{"formula": "Ba6MgZnO8", "sg": "#155", "xc": "DFT-PBEsol", "total (electronic + ionic) dielectric constant": 31}